BeAg2SnSe4 (I-4)
functional: GGA-PBEsol
atomic volume: 23.8 Å^3/atom